Calculated properties

ordered Zr<sub>0.5</sub>Ti<sub>0.5</sub>TaSi<sub>4</sub> (Amm2), neutral vacancy on the silicon sublattice (VSi) (next to 4 Si, 2 Ta and 2 Ti), 36-atom cell, from the pure elements | r2SCAN+SOC (remark: doubtful: it includes the strain energy of another functional's geometry) | formation energy: 0.4 eV
La2Ag3InAl4 (P-4m2), neutral Ag-on-La antisite, 30-atom cell, from the pure elements | DFT-LDA (remark: doubtful: it includes the strain energy of another functional's geometry) | formation energy: 3.6 eV